{"compound": "WMoRu4Ir2", "space_group": "Amm2", "system": "neutral Ru vacancy (V_Ru) (site 2 of 3), calculated in a cell of 32 atoms", "method": "HSE", "D(E) averaged from about 0.4 eV below to about 0.4 eV above E_F [states/eV per atom]": 0.454}
{"compound": "YbHg2", "space_group": "P6/mmm", "system": "Sc-for-Yb substitution (Sc_Yb), on 1 of 12 sublattice sites", "method": "GGA-PBEsol", "remark": "doubtful: the average over energy may be far from the value at the Fermi level itself, and can even change the other way", "D(E) averaged from about 0.4 eV below to about 0.4 eV above E_F [states/eV per atom]": 3.619}
{"compound": "Ni2Ge", "space_group": "P63/mmc", "system": "Mo substituting for Ge, 25% Mo", "method": "r²SCAN", "D(E) averaged from about 0.4 eV below to about 0.4 eV above E_F [states/eV per atom]": 0.711}
{"compound": "Mn2Ga3", "space_group": "P4/m", "method": "r²SCAN", "D(E) averaged from about 0.4 eV below to about 0.4 eV above E_F [states/eV per atom]": 0.439, "spin polarization around the Fermi energy [%]": -14.62, "max. atomic spin moment m_s [μ_B]": 3.333}
{"compound": "VPd5As", "space_group": "P4/mmm", "method": "HSE03", "D(E) averaged from about 0.4 eV below to about 0.4 eV above E_F [states/eV per atom]": 0.285, "spin polarization around the Fermi energy [%]": 36.56, "max. atomic spin moment m_s [μ_B]": 2.036}
{"compound": "Ti4AgC3", "space_group": "P6_3/mmc", "method": "HSE", "D(E) averaged from about 0.4 eV below to about 0.4 eV above E_F [states/eV per atom]": 0.320}
{"compound": "Zr3Ti2C4N", "space_group": "Imm2", "method": "GGA-PBEsol", "D(E) averaged from about 0.4 eV below to about 0.4 eV above E_F [states/eV per atom]": 0.202, "alloy formation enthalpy from the Immm parent compounds Ti5C4N and Zr5C4N [meV/atom]": 72.82}
{"compound": "Sr2PdAl", "space_group": "R3m", "system": "neutral Pd vacancy, 28-atom cell", "method": "DFT-LDA", "D(E) averaged from about 0.4 eV below to about 0.4 eV above E_F [states/eV per atom]": 0.786}
{"compound": "Au7In6Sn2", "space_group": "R3", "system": "Ga-for-In substitution (Ga_In) (11-fold site), on 1 of 12 sublattice sites", "method": "HSE", "D(E) averaged from about 0.4 eV below to about 0.4 eV above E_F [states/eV per atom]": 0.317}
{"compound": "Zr3Pd5", "space_group": "P4/mmm", "system": "neutral Pd vacancy (V_Pd) (site 1 of 3), calculated in a cell of 32 atoms", "method": "r²SCAN", "D(E) averaged from about 0.4 eV below to about 0.4 eV above E_F [states/eV per atom]": 0.560}
{"compound": "Pt4S4Se3Te", "space_group": "Pm", "method": "DFT-LDA", "D(E) averaged from about 0.4 eV below to about 0.4 eV above E_F [states/eV per atom]": 0.227}
{"compound": "W2Mo4C5Si", "space_group": "P3m1", "system": "Sn-for-Si substitution (Sn_Si), on 1 of 4 sublattice sites", "method": "r²SCAN", "D(E) averaged from about 0.4 eV below to about 0.4 eV above E_F [states/eV per atom]": 0.380}
{"compound": "Ta2Se", "space_group": "P4/nmm", "system": "Ga substituting for Ta (14-fold site), 1 in 16", "method": "r²SCAN", "D(E) averaged from about 0.4 eV below to about 0.4 eV above E_F [states/eV per atom]": 0.526}
{"compound": "YSc2N3", "space_group": "P-3m1", "system": "Zr-for-Sc substitution (Zr_Sc), on 1 of 8 sublattice sites", "method": "TPSS", "D(E) averaged from about 0.4 eV below to about 0.4 eV above E_F [states/eV per atom]": 0.090}
{"compound": "Ba5Ga2Al3Sn", "space_group": "P-6m2", "system": "Cd substituting for Ga, 1 in 6", "method": "HISS", "D(E) averaged from about 0.4 eV below to about 0.4 eV above E_F [states/eV per atom]": 0.279}
{"compound": "CdI2-type ZrTe2", "system": "Hf-for-Zr substitution (Hf_Zr), on 1 of 9 sublattice sites", "method": "DFT-LDA", "D(E) averaged from about 0.4 eV below to about 0.4 eV above E_F [states/eV per atom]": 0.333}
{"compound": "Hf2ZrTaS8", "space_group": "P2/m", "system": "neutral S vacancy (site 3 of 4), 24-atom cell", "method": "r2SCAN+D3(BJ)", "D(E) averaged from about 0.4 eV below to about 0.4 eV above E_F [states/eV per atom]": 0.424}
{"compound": "IrRh5Pt4", "space_group": "P4/mmm", "system": "Ag substituting for Rh (site 2 of 3), 20% Ag", "method": "SCAN", "D(E) averaged from about 0.4 eV below to about 0.4 eV above E_F [states/eV per atom]": 1.160}
{"compound": "Ti4GaC2", "space_group": "Cmcm", "system": "neutral Ga vacancy (V_Ga), calculated in a cell of 42 atoms", "method": "r²SCAN", "D(E) averaged from about 0.4 eV below to about 0.4 eV above E_F [states/eV per atom]": 0.549}
{"compound": "IrPt2Ni3Al6", "space_group": "P4mm", "system": "neutral Pt vacancy (V_Pt) (next to 8 Al, 1 Ni and 5 Pt), calculated in a cell of 48 atoms", "method": "DFT-LDA", "remark": "doubtful: a reported test of magnetic order or of stability may not show what is said of it", "D(E) averaged from about 0.4 eV below to about 0.4 eV above E_F [states/eV per atom]": 0.369}
{"compound": "Ca6LaTe8", "space_group": "I4/mmm", "system": "neutral Ca vacancy (V_Ca), calculated in a cell of 30 atoms", "method": "GGA-PBEsol", "D(E) averaged from about 0.4 eV below to about 0.4 eV above E_F [states/eV per atom]": 0.614}
{"compound": "Ra2ScWO6", "space_group": "Fm-3m", "system": "Ta-for-W substitution (Ta_W), on 1 of 4 sublattice sites", "method": "BEEF-vdW", "D(E) averaged from about 0.4 eV below to about 0.4 eV above E_F [states/eV per atom]": 0.273}
{"compound": "Sr2NiCuP2", "space_group": "P-6m2", "method": "HSEsol", "D(E) averaged from about 0.4 eV below to about 0.4 eV above E_F [states/eV per atom]": 0.213}
{"compound": "HfAlC2", "space_group": "P4/mmm", "system": "neutral C vacancy (V_C) (next to 4 Al and 2 Hf), calculated in a cell of 32 atoms", "method": "optB88-vdW", "D(E) averaged from about 0.4 eV below to about 0.4 eV above E_F [states/eV per atom]": 0.361}
{"compound": "ordered Hf0.5Zr1.5N", "space_group": "Cmmm", "system": "Mo-for-Hf substitution (Mo_Hf), on 1 of 4 sublattice sites", "method": "r²SCAN", "D(E) averaged from about 0.4 eV below to about 0.4 eV above E_F [states/eV per atom]": 0.430}
{"compound": "Ca2PdPtAu2Al4", "space_group": "Amm2", "method": "r2SCAN-L", "D(E) averaged from about 0.4 eV below to about 0.4 eV above E_F [states/eV per atom]": 0.478, "alloy formation enthalpy from the I4mm parent compounds CaPtAuAl2 and CaPdAuAl2 [meV/atom]": -0.670}
{"compound": "Nb6MoCr", "space_group": "I4/mmm", "method": "vdW-DF2", "D(E) averaged from about 0.4 eV below to about 0.4 eV above E_F [states/eV per atom]": 1.164}
{"compound": "Y2ZrP3", "space_group": "I4/mmm", "system": "neutral Zr self-interstitial (Zr_i), calculated in a cell of 30 atoms", "method": "GGA-PBEsol", "remark": "doubtful: the average over energy may be far from the value at the Fermi level itself, and can even change the other way", "D(E) averaged from about 0.4 eV below to about 0.4 eV above E_F [states/eV per atom]": 0.331}
{"compound": "Mg2ScZn", "space_group": "F-43m", "system": "neutral Zn vacancy, 32-atom cell", "method": "GGA-PBEsol", "D(E) averaged from about 0.4 eV below to about 0.4 eV above E_F [states/eV per atom]": 0.486}
{"compound": "ZrTiV3Ir", "space_group": "R3m", "method": "HSE", "D(E) averaged from about 0.4 eV below to about 0.4 eV above E_F [states/eV per atom]": 0.394, "alloy formation enthalpy from the R-3m parent compounds Zr2V3Ir and Ti2V3Ir [meV/atom]": 9.521}
{"compound": "LaIr4Se8", "space_group": "R-3m", "method": "optB88-vdW", "D(E) averaged from about 0.4 eV below to about 0.4 eV above E_F [states/eV per atom]": 0.451}
{"compound": "Cu2Sn2AsP2Sb", "space_group": "C2", "method": "r²SCAN", "D(E) averaged from about 0.4 eV below to about 0.4 eV above E_F [states/eV per atom]": 0.408, "alloy formation enthalpy from the C2 parent compounds Cu2Sn2P3Sb and Cu2Sn2As3Sb [meV/atom]": -0.377}